According to DFT (r2SCAN), BiSbTe<sub>2</sub>O<sub>7</sub> (C2) (remark: doubtful: the cell and its end members may not have kept one structure) has an energy relative to the composition-weighted average of Bi<sub>2</sub>Te<sub>2</sub>O<sub>7</sub> and Sb<sub>2</sub>Te<sub>2</sub>O<sub>7</sub> in their C2/m forms of -6.421 meV per atom.